Simulation summary

Crystal; System; Method; Stockholder (Hirshfeld) charge on Ga [e]; Stockholder (Hirshfeld) charge on H [e]; Stockholder (Hirshfeld) charge on Cl [e]; Hirshfeld spin population on the Ga atom; Hirshfeld spin population on the H atom; Hirshfeld spin population on the Cl atom
gaseous GaHCl; name: chlorohydridogallium; ωB97X-D3(BJ); 0.34; -0.10; -0.24; 0.72; 0.17; 0.11